First-principles data

compound; system; theory; remark; result
methylated amorphous SiO2 with 2.8 Si-CH3/nm² and 1.4 OH/nm² (model of SiOCH); PH3 adsorbed, supercell area of 1.45 nm²; r2SCAN+rVV10; "not checked against measurements; one patch of a glass that a learned potential made; the slab may have a lower form"; molecular adsorption energy (negative if bound) -0.41 eV
amorphous InGaZnO4 of low density (4.75 g/cm³); "Ga atom (bonded to 5 O; to 4 O without the defect; 2.81 Å from the defect) at an O vacancy holding two H (charge +2; as one H on metal and a hydroxyl; the missing O was bonded to 1 Ga and 2 Zn; nearest metals Ga at 1.8 Å, Zn at 2.5 Å, Zn at 2.8 Å, In at 3.1 Å and Ga at 3.7 Å)"; r²SCAN; "not checked against measurements; a learned potential made the glass; without the cell's charged background, about 0.2 eV higher per unit of positive charge; with the core hole its sign may differ"; "Ga 1s XPS binding energy shift (initial-state approximation) referenced to the mean of all Ga sites in the defect-free film 0.47 eV; ΔEB(Ga 1s, initial state) with respect to the same site in the defect-free cell 0.26 eV"
the bcc Mo(110) / 14.2 O atoms per nm² / bcc Mo(110) junction; listed from the bottom up, close-packed rows parallel; LAK + Landauer transport; "the same calculation in r2SCAN missed its lab check on sharp joins of pure metals; an idealized interface"; "specific resistance 4.55 fΩ m²; mean reflection coefficient for electrons 83.6 %; area-normalized Landauer conductance 0.1836 ×10¹⁵ S/m²"
Ru(0001)-(2×2) with 0.25 ML of O in hcp sites; "surface Ru atom (bonded to 9 Ru, and to 2 C of the adsorbate; 1.0 Å below the adsorbate-free surface's top heavy atom) beside intact adsorbed 1,3-dimethylimidazol-2-ylidene, surface concentration Γ = 0.99 nm⁻²"; PBEsol ΔSCF on r2SCAN+rVV10 geometries; "its lab check passed, but had no case like this; a bond of the surface opens"; "Ru 3d5/2 BE (vs. EF, one-point calibration to experiment) 279.89 eV; Ru 3d5/2 core-level shift with respect to the substrate line -0.10 eV"